DFT results

Within r²SCAN+rVV10, an O vacancy near the interface of SiO2 on Si(001) (0.0 Å into the Si from interface 1, total charge 0, reaction: among the atoms of Si-Si + HCl, a step that breaks Si-Si and Cl-H and forms Si-H, Si-H and Si-Cl) (remark: one path at one site in one model; a more direct path may be much lower; not checked against measurements) is found to have a transition-state energy relative to the isolated neutral site and gas-phase HCl of 1.48 eV.